DFT-r2SCAN predicts that Co4Pt3Mn2 (space group C2/m) (-2.4% biaxial strain in the (001) plane) has a net spin moment of 1.8 Bohr magnetons per atom.